Computed values

We ran harmonic transition-state theory on rev-vdW-DF2 on the reaction AlH3(N(CH3)3)* → AlH2(N(CH3)3)* + H* on Ru(0001) precovered with 13.8 Al per nm² (1.02 nm² cell) (remark: this method missed its lab check on clean surfaces' barriers; an adsorbed state may be short-lived; the surface itself rearranges; no saddle, as the path falls straight to the products; may be too fast, as any rise to the separated fragments isn't counted; further bonds break past the saddle) and found that its log10 of the forward rate constant in s⁻¹ at 200 °C is 13.0, its log10 of the forward rate constant in s⁻¹ at 300 °C is 13.1 and its log10 of the forward rate constant in s⁻¹ at 400 °C is 13.1.
We ran harmonic transition-state theory on optB88-vdW//rev-vdW-DF2 on the dissociation of adsorbed CH3CH2CHCH2 into adsorbed CH3CHCHCH2 and H on Mo(110) (remark: the same calculation in rev-vdW-DF2 missed its lab check on barriers) and found that its log10 of the forward rate constant in s⁻¹ at 200 °C is 10.4, its log10 of the forward rate constant in s⁻¹ at 300 °C is 11.0, its log10 of the forward rate constant in s⁻¹ at 400 °C is 11.5, its log10 of the reverse rate constant in s⁻¹ at 300 °C, per site at unit coverages is 5.8 and its base-10 logarithm of the reactive sticking coefficient at 300 °C is 0.0.